MACE-MPA-0 (machine-learned potential) predicts that Ge3C (space group P-6m2) has a bulk modulus B0 of 57 GPa.
rigid-ion Morse (force field) predicts that TiGeSi2O8 (space group Immm) has a bulk modulus B0 of 281 GPa.
MACE-MPA-0+D3(BJ) (machine-learned potential) predicts that Ga6P3As2Sb (space group P1) has a bulk modulus B0 of 76 GPa.
PBEsol gives ruthenium metal (space group Fm-3m) a bulk modulus B0 of 340 GPa. Experimentally, Ru (P63/mmc) has a bulk modulus of 320.8 GPa (298 K, isothermal).
SevenNet-l3i5 (machine-learned potential) gives Sr3Nb2HfO9 (space group P-3m1) a bulk modulus B0 of 168 GPa.
PET-OMat-S (machine-learned potential) gives TiSiC2 (space group P3m1) (P3m1 order with 38% unlike pairs) a bulk modulus B0 of 176 GPa.
SevenNet-0 (machine-learned potential) gives KAuSeO6 (space group P312) a bulk modulus B0 of 52 GPa.
PBEsol gives fcc platinum a bulk modulus B0 of 290 GPa. Experimentally, it has a bulk modulus of 278.3 GPa (300 K).
PBE predicts that niobium metal (space group Im-3m) (remark: doubtful) has a bulk modulus B0 of 170 GPa. Measurements on it find a bulk modulus of 170 GPa (bcc).
MACE-MPA-0 (machine-learned potential) predicts that FePdNi2 (space group R3m) has a bulk modulus B0 of 184 GPa.
PBE predicts that LiPO2 (space group R-3m) has a bulk modulus B0 of 108 GPa.
PET-MAD-S 1.6 (machine-learned potential) gives Ba8NBi4F (space group C2/m) a bulk modulus B0 of 30 GPa.